compound & system & method & remark & result \\
\hline
α-cristobalite SiO2(101) with 4.9 F per nm² & etch step (*O)SiF3 + ClF3(g) → *OClF2 + SiF4(g) (ClF3 breaking the last Si-O back bond; once the site has reacted with 2 HF), 1.63 nm² cell & r2SCAN+rVV10 & other bonds change too & ZPE correction to the reaction energy (separated reactants → separated products) 0.00 eV \\
Ge(100)-2×1 with the dangling bond of every dimer atom saturated by one H & etch step F2(g) → 2 F (together on a further Ge), with the surface's Ge-Ge parted (the first reaction of F2 near the Ge-Ge dimer bond of (*Ge)2(*GeH)GeF), computational cell spanning 1.28 nm² in the surface plane & r2SCAN+rVV10 & - & zero-point term in the energy of reaction, referenced to the separated reactants 0.04 eV \\
AlN(0001) with H background coverage around the reaction site & reaction Ga(C2H5)3(g) + NH2* → NH(Ga(C2H5)2)* + C2H6(g) (exchange with a surface group; the two bonds swap partners) at a surface Al atom, H-covered to 0.75 monolayer, next to an H-covered Al, 1.00 nm² periodic surface cell & r2SCAN+rVV10 & the surface rearranged as it relaxed & ZPE correction to the reaction energy, separated reactants → separated products -0.07 eV \\
amorphous AlOF model & ligand transfer F* + Zn(C2H5)2 → C2H5* + ZnF(C2H5), which hands C2H5 to a top Al atom (originally bonded to 4 F and 2 O), simulation cell with a 1.39 nm² cross-section parallel to the surface & r2SCAN+rVV10 & one site of one small amorphous model; the ligand ends on another atom; the starting site has a lower form & ZPE correction to the reaction energy (separated reactants → separated products) -0.02 eV \\
pristine anatase TiO$_2$(101) & reaction SiCl3* → SiCl2* + Cl* (further dissociation; following Si2Cl6 → SiCl3* + SiCl3*; the grafted Si is bonded to one O of the surface; SiCl3 = trichlorosilyl), cell cross-section 1.16 nm² parallel to the surface & r2SCAN+rVV10 & other bonds change too; the initial surface has a lower form & change in zero-point energy on reaction 0.05 eV \\
Si(100)-2×1 with the dangling bond of every dimer atom saturated by one H & etch step (*Si)2(*SiH)Si• + HF(g) → (*Si)2(*SiH)SiF + H(g) (the dangling bond taking F from HF), computational cell spanning 1.18 nm² in the surface plane & r2SCAN+rVV10 & - & ZPE correction to the reaction energy (separated reactants → separated products) -0.18 eV \\
amorphous-phase SrTiO$_3$ & reaction Sr-O + HF → Sr-F + H-O of one molecule with one Sr-O bond, one representative site: d(Sr–O) = 2.59 Å, attacked Sr neighbors 7 O, leaving O neighbors 1 Ti + 3 Sr, ∠Sr–O–X = 106°, 110°, 118° from this bond & r2SCAN+rVV10 & a learned potential made the glass; other bonds change too; the molecule falls apart with no barrier; the attacked bond doesn't fully break & zero-point vibrational energy correction to the reaction energy (isolated molecule and bare glass as reactants) 0.08 eV \\
hydrogenated amorphous silicon carbon nitride (SiCN:H) with 21 at.% H (model composition Si$_{46}$N$_{32}$C$_{26}$H$_{28}$) & reaction Si-H + H2 → Si-H + H2 of one molecule with one Si-H bond, at one Si–H bond of length 1.47 Å chosen for a low saddle-point energy, with nearest neighbours 1 H, 2 N and 1 C for the attacked atom and 1 Si for the leaving atom & r2SCAN+rVV10 & the glass is a bond-switching model; this glass's gap and easiest reactions may be those of defects; an exchange, so it measures only a rearrangement of the glass & ZPE correction to the reaction energy (relative to the free gas and the empty glass, by-product removed to the gas phase) 0.00 eV \\
bare GaP(110) & etch step (*P)2(*PH)GaBr → the surface without it + GaBr(g) (GaBr leaving; once the site has reacted with 1 HBr), 1.25 nm² cell & r2SCAN+rVV10 & - & ZPE correction to ΔE$_r$ to the separated products -0.07 eV \\
β-Si3N4(0001) with 6.0 F and 6.0 NH per nm² & etch step (*N)2(*NH)SiF + HF(g) → (*N)(*NH)SiF2 + *NH (HF breaking the Si-N back bond (to *N)), 1.50 nm² cell & r2SCAN+rVV10 & the product has a lower form & zero-point term in the energy of reaction, referenced to the separated reactants 0.12 eV \\
clean Al(111) & reaction SiH2Cl* → SiH2* + Cl* (further dissociation; following SiH2Cl2 → SiH2Cl* + Cl*; the grafted Si is bonded to one Al of the surface), cell cross-section 1.10 nm² parallel to the surface & r2SCAN+rVV10 & - & change in zero-point energy on reaction -0.04 eV \\
bare (100) facet of ZrN & etch step ClF3(g) → Cl (on 1 Zr) + 3 F (each on 1 Zr) (ClF3 breaking its Cl-F bond), simulation cell with a 1.36 nm² cross-section parallel to the surface & r2SCAN+rVV10 & - & zero-point correction to ΔE$_r$, infinitely separated reactants to product -0.01 eV \\